DFT results

| compound | symmetry | case | theory | remark | γ<sub>surf</sub> [J/m2] | expt. |
|---|---|---|---|---|---|---|
| ZnBe<sub>4</sub>Se<sub>5</sub> | P2<sub>1</sub> | (10-1)-oriented surface | r2SCAN+rVV10 | - | 0.7 | - |
| Ti2Ir | I4/mmm | (110) surface | DFT-r2SCAN | - | 2.3 | - |
| TaWSe<sub>4</sub> | P2/m | (10-2)-oriented surface | r2SCAN+D4 | perhaps lowered by a distortion | 0.2 | - |
| Zr2Cu2Zn15 | R-3m | (11-20) surface | DFT-r2SCAN | - | 1.4 | - |
| CsIn2SbSe2 | P-4m2 | (113) surface | r2SCAN+rVV10 | - | 0.4 | - |
| Sr2InPaO6 | P21/c | (001) surface | DFT-r2SCAN | - | 1.1 | - |
| ordered CdTe<sub>0.25</sub>S<sub>0.75</sub> | R3m | (11-23)-oriented surface | r2SCAN+rVV10 | - | 0.6 | - |
| KSn2I4Cl | Cmcm | (023) surface | DFT-r2SCAN | - | 0.1 | - |
| Zr<sub>5</sub>C<sub>4</sub> | R-3m | (0001)-oriented surface | DFT-r2SCAN | - | 1.3 | - |
| BaBiSbO<sub>6</sub> | P312 | (10-11)-oriented surface | DFT-r2SCAN | - | 0.8 | - |
| Cd<sub>2</sub>GeTe<sub>4</sub> | I-4 | (100)-oriented surface | DFT-r2SCAN | - | 0.3 | - |
| NbGe | P2<sub>1</sub>3 | (110)-oriented surface | DFT-r2SCAN | - | 1.7 | - |
| Ti<sub>3</sub>Cu<sub>4</sub>Sn<sub>4</sub> | P-42m | (001)-oriented surface | DFT-r2SCAN | may be polar | 1.4 | - |
| Cr3Si-type Mo<sub>3</sub>Os | - | (110)-oriented surface | DFT-r2SCAN | - | 3.2 | - |
| Y<sub>3</sub>Cd<sub>2</sub>Ga<sub>4</sub>Ge<sub>2</sub> | P-3m1 | (01-13)-oriented surface | DFT-r2SCAN | - | 0.9 | - |
| ZnGaAl<sub>2</sub>SiN<sub>5</sub> | P2<sub>1</sub> | (10-3)-oriented surface | DFT-r2SCAN | - | 2.1 | - |
| NbMnCo2 | P4/mmm | (102) surface | DFT-r2SCAN | - | 2.5 | - |
| ordered Sb<sub>2</sub>Te<sub>0.5</sub>Se<sub>2.5</sub> | P2<sub>1</sub>/c | (012)-oriented surface | r2SCAN+rVV10 | - | 0.3 | - |
| Ca<sub>2</sub>MgTe<sub>3</sub> | Cmc2<sub>1</sub> | (304)-oriented surface | r2SCAN+rVV10 | - | 0.6 | - |
| Se<sub>2</sub>S | C2 | (010)-oriented surface | r2SCAN+rVV10 | may be polar | 0.2 | - |
| Sb(N<sub>3</sub>)<sub>3</sub> | P-1 | (2-11)-oriented surface | r2SCAN+rVV10 | - | 0.2 | - |
| ordered AgTa<sub>0.5</sub>Nb<sub>0.5</sub>O<sub>3</sub> | C2/m | (11-1)-oriented surface | DFT-r2SCAN | perhaps lowered by a distortion | 0.8 | - |
| LaGe3 | R-3m | (01-12) surface | DFT-r2SCAN | - | 0.6 | - |
| Zr<sub>3</sub>WRe<sub>5</sub> | R-3m | (10-14)-oriented surface | DFT-r2SCAN | - | 3.1 | - |
| UO<sub>2</sub>(SeO<sub>3</sub>) | P2<sub>1</sub>/m | (101)-oriented surface | r2SCAN+D4 | perhaps lowered by a distortion | 0.5 | - |
| Li<sub>4</sub>CaMg<sub>2</sub>Si<sub>2</sub>N<sub>6</sub> | P-1 | (001)-oriented surface | DFT-r2SCAN | - | 1.2 | - |
| Rh<sub>2</sub>ZrSn | I4/mmm | (112)-oriented surface | DFT-r2SCAN | - | 1.4 | - |
| AgCu$_{4}$Tb | F$\bar{4}$3m, No. 216 | (1 1 1) facet, another cut | DFT-r2SCAN | - | 1.5 | - |
| HfW<sub>7</sub> | Im-3m | (211)-oriented surface | DFT-r2SCAN | - | 3.5 | - |
| MgRuAl2 | Fm-3m | (100) surface | DFT-r2SCAN | - | 0.9 | - |
| 4H-InAs | P63mc | (21-30) surface | r2SCAN+rVV10 | - | 0.7 | InAs (F-43m): surface energy 0.43 J/m² (single crystal, (110) face, indentation) |
| Lu<sub>2</sub>CdSe<sub>4</sub> | Pnma | (100)-oriented surface | r2SCAN+rVV10 | - | 0.7 | - |